Simulation summary

Calculations on an O vacancy with added 2 F near the interface of amorphous HfO2 on amorphous In3GaZn2O8 (0.5 Å into the amorphous In3GaZn2O8 from interface 2) with HSE06 hybrid DFT (remark: one site in one model; the defect moves or rebonds away from this site; a lower structure may be missing; not checked against measurements) yield a DFT reaction energy of passivation against F2 molecules, E_F at mid-gap in amorphous In3GaZn2O8 (negative values exothermic) of -4.50 eV and a passivation reaction energy (negative if exothermic) from 2 HF, releasing H2, Fermi level at mid-gap of amorphous In3GaZn2O8 of 1.31 eV.